Within r²SCAN+rVV10 shifted to the HSE06 gap, In2SiTe6 (space group C2/c, monoclinic) is found to have an index of refraction along b at a wavelength of 589 nm of 3.35, a 589 nm refractive index for polarization 41° off the c-axis of 3.36 and a principal refractive index at 589 nm (11° from a) of 4.66.
K2BiMoO4(PO4) (space group Ibca, orthorhombic) was studied in DFT-r2SCAN, where its electron effective mass for density of states calculations equals 3.2 m_e, its effective density of states at the conduction band edge at 300 K equals 1.4e+20 cm^-3, its energy distance from the lowest conduction band to the next equals 0.00 eV, its effective mass of holes equals 2.5 m_e, its mdh* equals 10 m_e and its valence-band effective DOS at 300 K equals 8.3e+20 cm^-3.
Within r²SCAN+rVV10, TbYGeBr2 (space group P3m1) is found to have an electron effective mass of 0.31 m_e.
C2H4LiN5O6 (space group C2/c) was studied in r²SCAN+rVV10 shifted to the HSE06 gap, where its n∞ equals 1.75, its ε∞ equals 3.06, its index of refraction at 589 nm equals 1.81, its long-wavelength birefringence equals 0.438, its birefringence at 589 nm equals 0.507 and its Abbe number equals 17.
Within r²SCAN+rVV10, In2USnSe4 (space group P2/m, monoclinic) is found to have a formation energy per atom of -0.78 eV atom⁻¹.
Within DFT-r2SCAN, ScNi (space group Cmcm, orthorhombic) is found to have an interband ε2 at 3 eV of 15 and an interband ε2 at 5 eV of 7.7.
Within r²SCAN+SOC, C10H12CdN10O12 (space group P-1, triclinic) is found to have an energy separation of the spin-split valence bands of 0.00 meV, a spin-splitting coefficient αVB of 0.00 eV Å, a conduction-band spin splitting of 0.00 meV and a linear spin-splitting coefficient of the conduction band of 0.00 eV Å.
YScPt2Ga2 (space group P-3m1) was studied in DFT-r2SCAN, where its Vzz(Y) equals -2.82 ×10²¹ V/m², its EFG asymmetry (Y) equals 0.00, its Vzz(Sc) equals 0.52 ×10²¹ V/m², its EFG asymmetry (Sc) equals 0.00, its unsigned quadrupole coupling constant (QCC) of Sc equals 2.76 MHz and its highest zero-field quadrupole resonance frequency of the Sc nuclei equals 0.592 MHz.
(NH4)2MoCl6 (space group C2/m, monoclinic) was studied in r²SCAN+U+rVV10, where its calculated minimum direct band gap equals 1.22 eV.
Within DFT-r2SCAN, ScRh5Ga4 (space group P4/mmm, tetragonal) is found to have a Ga 4p electron count per atom (filled states) of 2.1 and a normalized first moment of the occupied Ga 4p projected density of states about EF of -4.73 eV.
PtCu3Au (space group C2/c, monoclinic) was studied in DFT-r2SCAN, where its formation energy per atom equals -0.11 eV atom⁻¹.
Within DFT-r2SCAN, TiNi2Cu (space group I4/mmm, tetragonal) is found to have an average net Bader charge per Ti atom of 1.44 e, an average net Bader charge per Ni atom of -0.54 e and an average net Bader charge per Cu atom of -0.36 e.